Calculated properties

Q: What does a mean-field microkinetic model on optB88-vdW//rev-vdW-DF2 (worse than guessing on published processes) give for thermal ALD of CuAl2 on Al/Cu-terminated θ-CuAl2(101) from Cu(hfac)2, then AlH(CH3)2 (doses: 10 Pa for 2 s then 100 Pa for 10 s, with 5 s purges, hfac: hexafluoroacetylacetonate) (remark: this model missed its lab check; the precursor already loosens a ligand as it lands; the model has no sink for the precursor's carbon, so any that stays limits growth; saturation is unsure, as dense layers rebuild the surface; the cycles deposit an excess of the co-reactant's metal, with solid Al2O3 favoured; the co-reactant alone keeps depositing its own metal; not yet steady)?
A: The net GPC (Al, 200 °C) is 370 atoms/nm², the net GPC (Cu, 200 °C) is 0.016 atoms/nm², the net GPC (Al, 400 °C) is 260000 atoms/nm² and the net GPC (Cu, 400 °C) is 0.00 atoms/nm².

Task: estimate the result of a mean-field microkinetic model on optB88-vdW//rev-vdW-DF2 (worse than guessing on published processes) for thermal ALD growth of NiAl on the aluminum-terminated (100) surface of NiAl by alternating exposures to Ni(CO)₄ (first) and Al(CH₃CH(CH₂)CH₃)3 (second) (doses: 10 Pa for 2 s then 100 Pa for 10 s, with 5 s purges) (remark: this model missed its lab check; growth from the precursor alone may be false; the model has no sink for the precursor's carbon, so any that stays limits growth; saturation is unsure, as dense layers rebuild the surface; unlimited, CVD-like growth from an endless supply of gas, off the film's composition, with solid C favoured; the amount may depend on the film's assumed reach; the co-reactant alone keeps depositing its own metal).
Answer: net GPC (Al, 400 °C) 22000 atoms/nm² and net GPC (Ni, 400 °C) 67 atoms/nm²

Q: What does a mean-field microkinetic model on optB88-vdW//rev-vdW-DF2 (worse than guessing on published processes) give for thermal ALD of RuAl on Al/Ru-terminated RuAl(110) from Ru(chd)(CO)3, then AlH(CH3)2 (doses: 10 Pa for 2 s then 100 Pa for 10 s, with 5 s purges, chd: 1,3-cyclohexadiene) (remark: this model missed its lab check; growth from the precursor alone may be false; the model has no sink for the precursor's carbon, so any that stays limits growth; no growth of RuAl, with solid C favoured; that may be false, as this functional puts deposition too far uphill; not yet steady)?
A: The net GPC (Al, 100 °C) is 0.0058 atoms/nm² and the net GPC (Ru, 100 °C) is 0.00 atoms/nm².

Task: estimate the result of a mean-field microkinetic model on RPBE//rev-vdW-DF2 (worse than guessing on published processes) for thermal ALD of Ni2Al3 on Al-terminated Ni2Al3(10-11) from Ni(EtCp)2, then Al(N(CH3)2)3, then H2 (doses: 10 Pa for 2 s then 100 Pa for 10 s then 100 Pa for 10 s, with 5 s purges) (remark: this model missed its lab check; the model has no sink for the precursor's carbon, so any that stays limits growth; saturation is unsure, as dense layers rebuild the surface; no growth of Ni2Al3, with solid C favoured; that may be false, as this functional puts deposition too far uphill).
Answer: net GPC (Al, 200 °C) 0.00 atoms/nm², net GPC (Ni, 200 °C) 0.00 atoms/nm², net GPC (Al, 300 °C) 0.00 atoms/nm², net GPC (Ni, 300 °C) 0.00 atoms/nm², net GPC (Al, 400 °C) 0.18 atoms/nm² and net GPC (Ni, 400 °C) 0.00 atoms/nm²